the gas-phase EI fragmentation pathway LaFCl₂ + e⁻ → LaCl₂ + F⁺ + 2e⁻ was studied in CCSD(T)//ωB97X-D3(BJ) (remark: not checked against measurements), where its Eth (thermochemical, 0 K) equals 24.13 eV. Within PBE0-D3(BJ)//ωB97X-D3(BJ), the gas-phase dissociative electron attachment e⁻ + Mo(NtBu)2H → Mo(NtBu)2⁻ + H (remark: not checked against measurements) is found to have an Eth (thermochemical, 0 K) of 1.71 eV. Within CCSD(T)//ωB97X-D3(BJ), the electron-attachment-induced fragmentation of vapor-phase MgCl(SH) into Mg(SH)⁻ and neutral Cl (remark: not checked against measurements) is found to have an Eth (thermochemical, 0 K) of 3.31 eV. Within PBE0-D3(BJ)//ωB97X-D3(BJ), the gas-phase dissociative ionization e⁻ + GaMeBr → GaBr⁺ + CH3 + 2 e⁻ (remark: not checked against measurements) is found to have an Eth (thermochemical, 0 K) of 10.44 eV. Within r²SCAN-D4//ωB97X-D3(BJ), the gas-phase dissociative ionization e⁻ + AsH2(vinyl) → AsH(vinyl)⁺ + H + 2 e⁻ (remark: not checked against measurements) is found to have an Eth (thermochemical, 0 K) of 11.11 eV. Within PBE0-D3(BJ)//ωB97X-D3(BJ), the gas-phase dissociative electron attachment e⁻ + C2F5CH2OH → CF3CF2CH2⁻ (much stretched) + OH (parent molecule: 2,2,3,3,3-pentafluoro-1-propanol) (remark: not checked against measurements) is found to have an Eth (thermochemical, 0 K) of 2.28 eV. Within B2GP-PLYP-D3(BJ)//ωB97X-D3(BJ), the gas-phase dissociative electron attachment e⁻ + Ir(allyl)(CO)3 → Ir(allyl)(CO)2⁻ + CO (remark: not checked against measurements) is found to have an Eth (thermochemical, 0 K) of 0.31 eV. Within B2GP-PLYP-D3(BJ)//ωB97X-D3(BJ), the dissociative attachment process e + TeBr₃ → Br⁻ + TeBr₂ in the gas phase (remark: not checked against measurements) is found to have an Eth (thermochemical, 0 K) of -2.11 eV. the gas-phase dissociative electron attachment e⁻ + InH2(SiMe3) → InH(SiMe3)⁻ + H was studied in CCSD(T)//ωB97X-D3(BJ) (remark: not checked against measurements), where its Eth (thermochemical, 0 K) equals 1.48 eV. the gas-phase dissociative ionization e⁻ + Si(iPr)Cl3 → SiCl3⁺ + iPr + 2 e⁻ was studied in ωB97M-V//ωB97X-D3(BJ) (remark: not checked against measurements), where its Eth (thermochemical, 0 K) equals 11.55 eV. the gas-phase dissociative electron attachment e⁻ + TiCpCl → TiCp + Cl⁻ was studied in ωB97M-V//ωB97X-D3(BJ) (remark: not checked against measurements; a ground state's spin is unsure), where its Eth (thermochemical, 0 K) equals 1.96 eV. Within CCSD(T)//ωB97X-D3(BJ), the gas-phase dissociative ionization e⁻ + SnH2(NMe2) → SnH(NMe2)⁺ + H + 2 e⁻ (remark: not checked against measurements) is found to have an Eth (thermochemical, 0 K) of 9.28 eV. Within PBE0-D3(BJ)//ωB97X-D3(BJ), the gas-phase dissociative electron attachment e⁻ + nPr → C2H5⁻ + CH2 (parent molecule: propyl radical) (remark: not checked against measurements) is found to have an Eth (thermochemical, 0 K) of 4.53 eV. Within r²SCAN-D4//ωB97X-D3(BJ), the gas-phase dissociative electron attachment e⁻ + SiMe3(acac) → SiMe2(acac)⁻ (rearranged) + CH3 (acac: acetylacetonato) (remark: not checked against measurements) is found to have an Eth (thermochemical, 0 K) of 1.68 eV. the gas-phase dissociative ionization e⁻ + SiF(NMe2)2 → Si(NMe2)2 + F⁺ + 2 e⁻ was studied in PBE0-D3(BJ)//ωB97X-D3(BJ) (remark: not checked against measurements), where its Eth (thermochemical, 0 K) equals 22.10 eV. the gas-phase ion-pair formation e⁻ + PH2Et → PH2⁻ + C2H5⁺ + e⁻ was studied in ωB97M-V//ωB97X-D3(BJ) (remark: not checked against measurements), where its Eth (thermochemical, 0 K) equals 9.73 eV. Within ωB97M-V//ωB97X-D3(BJ), the gas-phase dissociative electron attachment e⁻ + tBuNHNH2 → NHtBu⁻ + NH2 (parent molecule: tert-butylhydrazine) (remark: not checked against measurements) is found to have an Eth (thermochemical, 0 K) of 2.00 eV. the gas-phase dissociative ionization e⁻ + Sn(CH2tBu)Cl3 → Sn(CH2tBu)Cl2⁺ + Cl + 2 e⁻ was studied in r²SCAN-D4//ωB97X-D3(BJ) (remark: not checked against measurements), where its Eth (thermochemical, 0 K) equals 11.06 eV. the gas-phase ion-pair formation e⁻ + AlH2(SiMe3) → AlH2⁻ + SiMe3⁺ + e⁻ was studied in B2GP-PLYP-D3(BJ)//ωB97X-D3(BJ) (remark: not checked against measurements), where its Eth (thermochemical, 0 K) equals 8.12 eV. the gas-phase dissociative ionization e⁻ + CH3C≡CH → C2H + CH3⁺ + 2 e⁻ (parent molecule: propyne) was studied in CCSD(T)//ωB97X-D3(BJ), where its Eth (thermochemical, 0 K) equals 15.19 eV. the gas-phase dissociative electron attachment e⁻ + SbH2Ph → SbHPh + H⁻ was studied in CCSD(T)//ωB97X-D3(BJ) (remark: not checked against measurements), where its Eth (thermochemical, 0 K) equals 1.99 eV. Within ωB97M-V//ωB97X-D3(BJ), the electron-attachment-induced fragmentation of vapor-phase WBr₂ into WBr⁻ and neutral Br (remark: not checked against measurements; includes a large, rough spin-orbit shift; a ground state's spin is unsure) is found to have an Eth (thermochemical, 0 K) of 2.11 eV. the gas-phase dissociative ionization e⁻ + AlMe(OtBu) → Al(OtBu)⁺ + CH3 + 2 e⁻ was studied in B2GP-PLYP-D3(BJ)//ωB97X-D3(BJ) (remark: not checked against measurements), where its Eth (thermochemical, 0 K) equals 9.72 eV. the gas-phase dissociative ionization e⁻ + AlEtCl → AlCl + C2H5⁺ + 2 e⁻ was studied in PBE0-D3(BJ)//ωB97X-D3(BJ) (remark: not checked against measurements), where its Eth (thermochemical, 0 K) equals 9.48 eV. Within r²SCAN-D4//ωB97X-D3(BJ), the gas-phase dissociative ionization e⁻ + Mo(NtBu) → Mo + NtBu⁺ (rearranged) + 2 e⁻ (remark: not checked against measurements; a ground state's spin is unsure) is found to have an Eth (thermochemical, 0 K) of 8.77 eV. Within PBE0-D3(BJ)//ωB97X-D3(BJ), the gas-phase dissociative ionization e⁻ + AcOEt → CH3CHOC(O)CH3 + H⁺ + 2 e⁻ (parent molecule: ethyl acetate) is found to have an Eth (thermochemical, 0 K) of 17.56 eV. the gas-phase dissociative electron attachment e⁻ + SiH2Br2 → SiHBr2 + H⁻ was studied in r²SCAN-D4//ωB97X-D3(BJ) (remark: not checked against measurements), where its Eth (thermochemical, 0 K) equals 2.90 eV. Within r²SCAN-D4//ωB97X-D3(BJ), the electron-induced heterolytic dissociation BCl₃(AsH₃) → BCl₃⁻ + AsH₃⁺ in the gas phase (remark: not checked against measurements) is found to have an Eth (thermochemical, 0 K) of 9.00 eV. e + SnF₂Br₂ → Br + SnF₂Br+ + 2e (dissociative ionization, gas phase) was studied in B2GP-PLYP-D3(BJ)//ωB97X-D3(BJ) (remark: not checked against measurements), where its Eth (thermochemical, 0 K) equals 12.29 eV. the dissociative attachment process e + CFBr₂I → F⁻ + CBr₂I in the gas phase was studied in ωB97M-V//ωB97X-D3(BJ) (remark: not checked against measurements), where its Eth (thermochemical, 0 K) equals 1.09 eV. Within r²SCAN-D4//ωB97X-D3(BJ), the gas-phase dissociative electron attachment e⁻ + Ru(allyl)2(cod) → Ru(allyl)(cod)⁻ + allyl (cod: 1,5-cyclooctadiene) (remark: not checked against measurements) is found to have an Eth (thermochemical, 0 K) of 0.95 eV. Within B2GP-PLYP-D3(BJ)//ωB97X-D3(BJ), the gas-phase dissociative electron attachment e⁻ + VEtCl3 → VCl3 + C2H5⁻ (remark: not checked against measurements; spin-contaminated) is found to have an Eth (thermochemical, 0 K) of 2.01 eV.